Computed values

| Crystal | Symmetry | System | Theory | Remark | Result |
|---|---|---|---|---|---|
| amorphous In-Zn mixed oxide with a molar In-to-Zn ratio of 1:1 | - | O atom (neighbours Zn at 1.97 Å (which has 3 O), Zn at 2.13 Å (5 O), Zn at 2.13 Å (4 O), In at 2.17 Å (6 O), Zn at 2.50 Å (5 O); 2.51 Å from the defect) at an O vacancy with one H 2.3 Å away (charge -1; as H on metal; the missing O was bonded to 1 In and 3 Zn; the metals nearest to the vacant site are In at 1.5 Å, Zn at 1.7 Å, Zn at 1.9 Å, Zn at 2.4 Å and Zn at 3.4 Å) | LAK ΔSCF on r2SCAN geometries | not checked against measurements; a learned potential made the glass; it may ionize in a larger cell; metals trap two of the electrons, and in HSE06 such forms are almost never as stable as charge +1; without the cell's charged background, about 0.2 eV higher per unit of positive charge | O 1s core-level binding energy shift relative to the O average in the defect-free film -0.31 eV |
| the gas-phase dissociation WF6(thf)⁺ (in loosely held pieces) → WF6 + THF⁺ | - | thf: tetrahydrofuran | ωB97M-V//ωB97X-D3(BJ) | not checked against measurements | dissociation energy at 0 K 0.24 eV |
| MgO | - | complex formed by substitutional scandium on the magnesium site and substitutional gallium on the magnesium site, charge +1, spin 1/2, about C2v symmetry, nucleus: Sc with 6 O at 2.09 to 2.12 Å, part of the defect, 3.07 Å from the atom with the most spin | HSE06 hybrid DFT | not checked against measurements; this charge is never the stable one | ⁴⁵Sc quadrupolar coupling constant C<sub>Q</sub> -7.42 MHz; η<sub>EFG</sub> 0.11 |
| free-standing GeO<sub>2</sub>(101) thin film (rutile, P42/mnm, 6 cation layers) | - | 2×1 in-plane cell, NH takes the place of 2 of the oxygen atoms per 46 Å² of each surface | one-shot HSE06 on r2SCAN+rVV10 orbitals and geometries | this method missed its lab check; sensitive to the arrangement of H; the k-mesh can miss a band edge | depth of the bulk valence band maximum below the average of the two surface vacuum levels 8.22 eV |
| gaseous PH2(OMe) | - | name: methoxyphosphine | binary-encounter-Bethe (BEB) theory on G0W0 levels//ωB97X-D3(BJ) | not checked against measurements | electron collisional ionisation rate coefficient in a Maxwellian plasma with kT_e = 2 eV 2.1e-16 m³/s; electron collisional ionisation rate coefficient in a Maxwellian plasma with kT_e = 3 eV 1.7e-15 m³/s; electron collisional ionisation rate coefficient in a Maxwellian plasma with kT_e = 5 eV 1.2e-14 m³/s; electron collisional ionisation rate coefficient in a Maxwellian plasma with kT_e = 10 eV 6.1e-14 m³/s |
| vacancy-compensated Tb-doped Pca2₁ ZrO<sub>2</sub>, Tb on 6.25% of cation sites and vacancies on 1.56% of O sites | - | stress-free, single Zr<sub>30</sub>Tb<sub>2</sub>O<sub>63</sub> special quasirandom structure, collective polarization reversal through the nonpolar tetragonal intermediate | r2SCAN meta-GGA | the same calculation in r2SCAN+rVV10 missed its lab check; real films switch at far lower fields | forward intrinsic coercive field (maximum-slope estimate from the switching path) 5.8 MV/cm; intrinsic coercive field from max. dE/dP along the path, backward switching 4.7 MV/cm |
| amorphous In-Ga mixed oxide with a molar In-to-Ga ratio of 1:2 | - | Ga atom (bonded to 4 O; 3.51 Å from the defect) at an O vacancy with one H 2.3 Å away (charge -1; as H on metal; the missing O was bonded to 1 In and 3 Ga; the metals nearest to the vacant site are Ga at 1.6 Å, Ga at 1.7 Å, Ga at 2.3 Å, In at 2.7 Å and Ga at 3.3 Å) | r2SCAN meta-GGA | such values missed their lab check; a learned potential made the glass; metals trap two of the electrons, and in HSE06 such forms are almost never as stable as charge +1 | ⁷¹Ga quadrupolar coupling constant C_Q 26.1 MHz; quadrupolar asymmetry 0.52 |
| amorphous In-Ga oxide (In:Ga = 1:1) | - | H atom (of a hydroxyl; nearest O at 0.997 and 1.74 Å; its O has Ga at 1.87 Å (which has 4 O), Ga at 1.94 Å (5 O)) at an O vacancy holding two H (charge +2; as one H on metal and a hydroxyl; the missing O was bonded to 3 Ga; nearest metals Ga at 1.9 Å, Ga at 2.0 Å, Ga at 2.4 Å, In at 3.3 Å and Ga at 3.3 Å) | LAK on r2SCAN geometries | such values missed their lab check, which had only other elements; a learned potential made the glass | electric quadrupole coupling constant C_Q of the ²H nucleus 0.197 MHz; quadrupolar asymmetry 0.09 |
| hydroxylated anatase TiO<sub>2</sub>(001) (4.7 terminal OH nm⁻²) | - | reaction OH* + NH3 → NH2* + H2O (surface group's replacement), surface cell area 1.28 nm² | r2SCAN+rVV10 | - | Bader net atomic charge on the reacting Ti atom, transition state 2.29 e; Bader net atomic charge on the reacting O atom, transition state -1.24 e; Bader net atomic charge on the reacting N atom, transition state -1.25 e; Bader net atomic charge on the reacting H atom, transition state 0.64 e |
| gas-phase adduct of Ta(NH<sub>2</sub>)I<sub>4</sub> with NH<sub>3</sub> preceding protonolysis to Ta(NH<sub>2</sub>)<sub>2</sub>I<sub>3</sub> and HI | - | spin singlet | ωB97M-V//ωB97X-D3(BJ) | not checked against measurements | H(298 K) − ΣH(free reactants, 298 K) -103.0 kJ/mol |
| Mo<sub>2</sub>C | Pbcn | vacancy-mediated migration of silicon, on the Mo site, paired with a V_Mo, axes a < c < b | optB86b-vdW on r2SCAN geometries | not checked against measurements; activation energies built on it missed their lab check | migration energy along [001] 2.91 eV; upper-bound activation energy for migration in three dimensions 2.91 eV; highest saddle-point energy for solute jumps, relative to the most stable solute–vacancy pair 2.91 eV |
| reaction MoO2(acac)2* → MoO2(acac)* + acac* on Mo(110) precovered with 9.1 NH per nm² | - | 1.75 nm² cell, acac: acetylacetonate | optB88-vdW//rev-vdW-DF2 | the same calculation in rev-vdW-DF2 missed its lab check on clean surfaces' barriers; the layer has a lower arrangement that the search missed; the barrier may be too high, as the path starts above the reactants' lowest state; the layer rearranges into a higher form than its reference, and a lower one may exist; only an estimate, as no saddle converged | ΔE<sub>TS</sub> relative to the clean surface (gas-phase reference for both) 3.49 eV |
| O-precovered Ru(0001) (0.25 ML, hcp sites, 2×2) | - | C atom (bonded to 3 H and C; 2.8 Å above the adsorbate-free surface's top heavy atom; one of 2 alike) of intact adsorbed Mo(NtBu)2(NMe2)2, coverage 0.57 × 10¹⁴ cm⁻² | r2SCAN on r2SCAN+rVV10 geometries | - | ground-state partial charge on C from Bader analysis 0.01 e; Bader charge on core-ionised C, counting the hole's positive charge -1.11 e; extra electrons in the adsorbate's Bader volumes with the core hole relative to the ground state (overestimate of charge transfer) 0.60 |
| (CH3)2NNH2 adsorbed on the (111) face of rhodium after preadsorption of 1.9 C5H4CH3 groups per nm² | - | lateral cell area: 1.57 nm² | optB88-vdW//rev-vdW-DF2 | the same calculation in rev-vdW-DF2 missed its lab check on clean surfaces | chemisorption or physisorption energy (negative if bound) -1.36 eV |
| bimolecular gas-phase insertion step SiF<sub>2</sub> + SiCl(CH<sub>3</sub>)<sub>3</sub> → CH<sub>3</sub>SiCl(CH<sub>3</sub>)SiF<sub>2</sub>CH<sub>3</sub> | - | - | ωB97M-V//ωB97X-D3(BJ) | this method missed its lab check on activation energies | activation enthalpy at 298 K relative to the separated reactants on the singlet surface 153.9 kJ/mol |
| Al4Sb3As | P-43m | Nb on Al's site, an ordered alloy | r2SCAN+rVV10 | the spin is unsure | N<sub>unpaired</sub> (q = +1) 1; N<sub>unpaired</sub> (q = 0) 2; local magnetic moment on the Nb atom in charge state +1, within its PAW sphere 0.82 μB; local magnetic moment on the Nb atom in charge state 0, within its PAW sphere 1.42 μB |
| vacancy-compensated N-doped HfO<sub>2</sub> in the antipolar Pbca phase (anion sites 3.12% N, O sites 1.56% vacant) | - | epitaxially constrained to the polar phase's -2% biaxially strained (001) plane, in its own most stable orientation, Hf<sub>32</sub>O<sub>61</sub>N<sub>2</sub> cell | HSE06 on r2SCAN+rVV10 geometries | not checked against measurements | total energy relative to the ferroelectric orthorhombic (Pca2_1) film -53.7 meV per formula unit |
| BaF<sub>2</sub>(111) facet | - | reaction Ba(HCOO)* + F* → Ba vacancy + BaF(HCOO)(g) at a top Ba atom (originally bonded to 7 F), surface unit cell of 1.48 nm² | r2SCAN+rVV10 | not checked against measurements | E<sub>des</sub>(etch product) 5.53 eV |
| short-circuited W(110)/Hf<sub>0.5</sub>Zr<sub>0.5</sub>O<sub>2</sub>(001)/W(110) capacitor with a polar Pca2_1 film | - | 8 cation planes thick, ordered alloy, bcc W strained to fit the film, abrupt single-domain model, polarization counted from cubic fluorite, with Mg in place of all the outermost cations and 1 O removed for each outermost cation at its top interface, polarized away from the top interface | PBEsol on r2SCAN+rVV10 geometries | not checked against measurements; the film became distorted at an interface | Φ<sub>n</sub>(top interface) − Φ<sub>n</sub>(stoichiometric top interface) 1.08 eV |
| reaction Cu(iPr-amd)* → Cu(CH3CH(CH2)NC(CH3)NCH(CH3)CH3)* + H* on Al-terminated θ-CuAl2(001) precovered with 5.5 C2H5 per nm² | - | 1.83 nm² cell, iPr-amd: N,N'-diisopropylacetamidinate | harmonic transition-state theory on optB88-vdW//rev-vdW-DF2 | the same calculation in rev-vdW-DF2 missed its lab check on clean surfaces' barriers; the surface itself rearranges; the layer rearranges into a higher form than its reference, and a lower one may exist; may be too fast, as any rise to the separated fragments isn't counted | log10 of the probability of reaction per impinging gas molecule at 300 °C, provided the layer does not block it -4.6 |
| short-circuited W(110)/HfO<sub>2</sub>(001)/W(110) capacitor with a polar Pca2_1 film | - | 8 cation planes thick, bcc W strained to fit the film, abrupt single-domain model, polarization counted from cubic fluorite, with 1 O added for each outermost cation at its top interface, at the bottom electrode | PBEsol on r2SCAN+rVV10 geometries | the same calculation in r2SCAN+rVV10 missed its lab check; includes any change in the interface's bonding | Φ<sub>n</sub>(P away from electrode) − Φ<sub>n</sub>(P toward electrode) -0.51 eV |
| ordered AlSb<sub>0.5</sub>As<sub>0.5</sub> | P-4m2 | substitutional sodium on the aluminum site, alloy with ordered site occupancies | r2SCAN+rVV10 | - | N<sub>unpaired</sub> (q = -1) 1; N<sub>unpaired</sub> (q = -2) 0.0 |
| the gas-phase oxidative addition Rh(Me-amd)(CO)2 + Si2H6 → Rh(Me-amd)(SiH3)2(CO)2 | - | Me-amd: N,N'-dimethylacetamidinate | transition-state theory with Eckart tunneling on r2SCAN-D4//ωB97X-D3(BJ) | the same calculation in ωB97M-V missed its lab check on rates; may be far slower at low pressure | log₁₀ of the rate coefficient in cm³ molecule⁻¹ s⁻¹ at 100 °C in the high-pressure limit -20.8; log₁₀ of the rate coefficient in cm³ molecule⁻¹ s⁻¹ at 200 °C in the high-pressure limit -19.6; log₁₀ of the rate coefficient in cm³ molecule⁻¹ s⁻¹ at 300 °C in the high-pressure limit -18.7; log₁₀ of the rate coefficient in cm³ molecule⁻¹ s⁻¹ at 400 °C in the high-pressure limit -18.1 |
| Sb_i in amorphous La<sub>2</sub>O<sub>3</sub> | - | charge state +1, E<sub>F</sub> at midgap, averaged over the lowest-energy site of each cell | HSE06 on r2SCAN geometries | not checked against measurements; a learned potential made the glass; the glass settled further in some cells; this method may prefer other sites | solution energy relative to an isolated Sb atom -2.36 eV |